cyclo-CH2CHCHCHCHCH adsorbed on W(110) by rev-vdW-DF2 → shortest interfacial C–W bond, adsorbate C to surface W 2.18 Å, shortest interfacial H–W bond, adsorbate H to surface W 2.04 Å, maximum C-C bond length within the adsorbate 1.52 Å, C–H bond distance in the adsorbate 1.17 Å